RbO2Cl (space group Cmcm), (001) biaxial strain, ε = -1%
functional: PBEsol
total energy per atom referenced to zero strain: 0.472 meV per atom
half-trace of the in-plane stress tensor (compression negative): -0.384 GPa

Ir2Ti2La (space group Fmmm)
functional: HSE06
calculated VBM–CBM gap: 0.00 eV

AuCd-type PtNb, shear strain of +5.4% between the [010] and [001] directions
functional: r2SCAN
remark: without LO-TO splitting
highest-frequency Γ mode without LO–TO splitting: 206 cm^-1

Sr2ZnHg3Al4 (space group Amm2)
functional: PET-OMAD-S (machine-learned potential)
bulk modulus: 58 GPa

In3AgLa2 (space group P3m1)
functional: HISS+SOC
volume per atom: 27.7 Å³ per atom

MnScAgCl6 (space group P312), with the lattice vectors of KScMnCl6
functional: LDA
calculated VBM–CBM gap: 1.50 eV

hexagonal yttrium disilicide, +3.6% [1-100] uniaxial strain
functional: PBEsol
calculated VBM–CBM gap: 0.00 eV
lab value: unstrained YSi2 (phase not stated): band gap = 0 eV (metallic, no gap)

ordered Mg0.5Cd0.5I (space group P63/mmc)
functional: vdW-DF3-opt2
volume per atom: 41.0 Å³ per atom

MnBeZn2O4 (space group I-42m), -1.6% uniaxial strain along [110]
functional: r2SCAN
volume per atom: 10.5 Å³ per atom

strontium zinc oxide (SrZnO2) (space group P3121)
functional: HISS
Debye temperature ΘD from the average sound velocity: 362.7 K

CdRu3SiGe (space group I4/mmm), with the lattice vectors of Ru3ZnSiGe
functional: PBEsol
average nearest-neighbor distance: 2.502 Å
mean distance between the cadmium site and the 14 closest atoms: 2.827 Å

Cu2IrMn (space group I4/mmm)
functional: SevenNet-0 (machine-learned potential)
volume per atom: 13.1 Å³ per atom

ScZrLa2Ge2 (space group Immm), at p = 8 GPa
functional: r2SCAN
maximum first-shell Ge–neighbour separation r_max: 3.159 Å
volume strain εV: -9.888 %

IrMo2Si3 (space group P4/mmm), (110) biaxial strain, ε = +2%
functional: HSE03
volume per atom: 13.6 Å³ per atom

AuAlS2 (space group R-3m)
functional: r2SCAN
C13: 51.79 GPa
C33: 352.1 GPa
C44: 13.93 GPa
isotropic Poisson ratio (VRH): 0.332
vL (polycrystal): 4.641 km s⁻¹
polycrystalline transverse sound velocity: 2.329 km s⁻¹

InPdNb3Hf (space group P1)
functional: r2SCAN
calculated VBM–CBM gap: 0.00 eV

Cs2AsCl5 (space group I4mm)
functional: TASK
remark: doubtful
electron effective mass: 2.85 m0

ordered CoGa0.5Al0.5 (space group P4/mmm)
functional: MACE-MPA-0 (machine-learned potential)
volume per atom: 11.8 Å³ per atom

ZnSiN2 (space group I-42d)
functional: r²SCAN50
calculated VBM–CBM gap: 7.56 eV

ordered HgS0.5Se0.5 (space group Pmc21)
functional: PBEsol
bulk modulus: 55 GPa

AlGaCuRu (space group F-43m)
functional: HSE06
bulk modulus: 173 GPa

SrPtZn2Ga (space group Imm2)
functional: PBEsol
DOS within ~0.2 eV of EF: 0.452 states/eV per atom
Voigt–Reuss–Hill shear modulus: 24.80 GPa
aggregate Young's modulus Y (VRH): 66.81 GPa
Drude plasma energy ħω_p averaged over directions: 5.342 eV
direction-averaged resistivity scaling figure of merit (ρ0λ): 12.61 10⁻¹⁶ Ω m²
isotropic Poisson ratio (VRH): 0.347

In7P2As3Sb2 (space group R3m), -1.5% [1-100] uniaxial strain
functional: PET-OMat-S (machine-learned potential)
remark: without LO-TO splitting
highest-frequency Γ mode without LO–TO splitting: 293 cm^-1

YZn2Ge (space group P4/mmm), +2.4% biaxial strain in the (001) plane
functional: r2SCAN
DOS within ~0.2 eV of EF: 0.279 states/eV per atom
average electron speed at the Fermi level: 9.516 10⁵ m/s
total energy per atom referenced to zero strain: 12.36 meV per atom
half-trace of the in-plane stress tensor (compression negative): 4.205 GPa

ordered GaSb0.5As0.5 (space group Cm)
functional: MS-B86bl
remark: doubtful: it includes the strain energy of another functional's geometry
enthalpy of mixing ΔH_mix from the R-3m end members GaSb and GaAs: 10.97 meV per atom

orthorhombic tridymite (SiO2) (space group C2221), +2% biaxial strain in the (100) plane, other dimensions held
functional: HSE06
calculated VBM–CBM gap: 7.22 eV
lab value: unstrained SiO2 (quartz, P3121): band gap = 9.0 eV (approximate)

ordered Al0.5Ga1.5NP (space group P3m1), with the lattice vectors of AlGa3N2As2
functional: HSE06
remark: doubtful: differences from other cells or methods may come from unequal k-meshes, smearings or other settings
lowest zone-center optical phonon frequency (negative if imaginary): 80.61 cm^-1

NbS2Br2 (space group P-1)
functional: rVV10
remark: without LO-TO splitting
highest-frequency Γ mode without LO–TO splitting: 554 cm^-1

IrBiS (space group P213)
functional: PBEsol
remark: doubtful
mean electronic dielectric constant ε∞: 23.07
static refractive index n(0) averaged over directions: 4.803

ZnZr2Sn (space group I4/mmm)
functional: r2SCAN
ρ0λ within the basal plane: 11.32 10⁻¹⁶ Ω m²
ρλ along the c-axis: 19.09 10⁻¹⁶ Ω m²

ZnCsAs (space group C2/m)
functional: PET-MAD-S 1.6+D3(BJ) (machine-learned potential)
bulk modulus: 23 GPa

SrLaSi4 (space group I-4m2)
functional: vdW-DF2
DOS within ~0.2 eV of EF: 0.338 states/eV per atom